formula  space group  case  theory  remark  formation energy [eV]
CoGeTe  Pbca  neutral tellurium-site vacancy, relative to the pure elements, supercell of 24 atoms  WC  doubtful: it includes the strain energy of another functional's geometry  3.14